2H delafossite silver cobalt oxide, C_O defect; r2SCAN with HSE06 band edges; unpaired electron number in the q = 0 state: 2; unpaired electron number in the q = -1 state: 1; unpaired electron number in the q = -2 state: 0.00
orthorhombic BiSbSe3, Sb_Bi defect; DD-RSH-CAM (remark: further charges may be stable); transition level ε(2+/0) measured from the VBM: 0.35 eV; transition level ε(2+/0) measured down from the CBM: 0.92 eV
La6Ir2O [P21/c], (001) surface plane, top layer half a plane of O, then 2 La; DFT (r2SCAN); average surface stress (fxx + fyy)/2 (positive in tension): 0.2 N/m
TmBe13 [Fm-3c], neutral Tm vacancy, Tm-rich; DFT (r2SCAN); ΔEf: 5.0 eV
CdGa4As4Se [R3m], Mg_Ga defect, under growth conditions most conducive to the defect, on the 3a site at (0, 0, 0.2); r2SCAN with HSE06 band edges; defect formation energy with EF halfway between the VBM and CBM: 0.81 eV
HfZrO4 [Pc], Ga on Hf's site next to Sc on Hf's site, an ordered alloy; DFT (r2SCAN) (remark: the host may rearrange around Ga_Hf–Sc_Hf(0)); metastable transition level ε(0/-) measured from the VBM: 0.41 eV
α-dibismuth trimolybdenum dodecaoxide, H_i defect; r2SCAN with HSE06 band edges; unpaired electron number in the q = +1 state: 0.00; unpaired electron number in the q = 0 state: 1
Ba2Ni2Ir [R-3m]; r2SCAN+rVV10; heat of formation: -0.1 eV atom⁻¹
La2Ag3Ga [Pmm2], (111) surface, ending in 2 Ag over 2 La and, on the other side, ending in AgGa over 2 La; DFT (r2SCAN); average surface formation energy: 0.82 J m⁻²; mean tensile surface stress τ (in-plane average): 0.8 N/m
copper diphosphide [P21/c], (100) surface plane, top layer Cu, then P, from the bulk band edges; hybrid DFT (HSE06); ionisation energy: 4.5 eV
Na2CdCl4 [Pbam], (111) surface plane, top layer Cl, then Cl and Na, from the bulk band edges; DFT (r2SCAN); E_vac − E_CBM: 3.0 eV
Mg3PdGa3 [C2/m], (001) surface plane, top layer MgGa, then Ga; DFT (r2SCAN); WF: 4.2 eV